Simulation summary

formula & symmetry & theory & result \\
\hline
VWO$_5$ & I4mm & DFT (PBE) & formation energy from the elements -2.07 eV per atom \\
MgReN$_2$ & P6$_3$/mmc & PET-MAD-S 1.6 (machine-learned potential) & elastic constant C$_{44}$ 174.6 GPa; VRH Poisson's ratio 0.220; aggregate compressional wave velocity V$_P$ 6.304 km s⁻¹; transverse elastic wave velocity in the polycrystal 3.779 km s⁻¹; Debye temperature (elastic) 588.3 K \\